First-principles data

Within GGA-PBE, Ti6NbN7 [R-3m] (-2.25% strain applied along the [0001] axis) is found to have a density of states within about 0.4 eV of the Fermi level of 0.425 states/eV per atom, an energy relative to the unstrained cell of 6.086 meV/atom and a uniaxial stress, positive in tension of -8.536 GPa.